Simulation summary

Si hopping along Si²⁺-O-Si²⁺ at a Si(001)/SiO2 interface, model A (across 7: Si-O-Si 138°) by PET-MAD (a learned potential) → energy of formation relative to the atom in the silicon crystal 2.73 eV, site energy difference (final site minus initial site) 0.00476 eV